The (110) surface of TiAuCuIn [F-43m] (4.5 Å film) was studied in r2SCAN meta-GGA, where its work function equals 4.27 eV.
the tetragonal PtRh2Ru (1 1 0) surface [P4mm, No. 99] (5.7 Å film) was studied in DFT-LDA, where its work function equals 5.23 eV.
A (100)-oriented film of In2Pd4Ca (about 8 Å thick (on the ordered crystal's own axes)) was studied in r2SCAN meta-GGA, where its work function equals 4.28 eV.
Within r2SCAN meta-GGA, the trigonal AlAg5 (10-10) surface [P-3m1, No. 164] (10.0 Å film) is found to have a work function of 4.18 eV.
The (100) surface of LaPdZnGe2 [I-4m2] (6.3 Å film) was studied in r2SCAN meta-GGA (remark: doubtful: the cell's symmetry or starting geometry may have kept it from a lower structure), where its work function equals 4.05 eV.
the rhombohedral Ni3Cu2Ge2 (10-11) surface [R-3m, No. 166] (10.1 Å film) was studied in r2SCAN+rVV10, where its work function equals 4.92 eV.
the tetragonal AlTiLaGe2 (1 0 0) surface [I-4m2, No. 119] (10.2 Å film) was studied in r2SCAN meta-GGA, where its work function equals 4.04 eV.
Within DFT (PBEsol), the (110) surface of LiNbIrAl [F-43m] (4.3 Å film) is found to have a work function of 3.95 eV.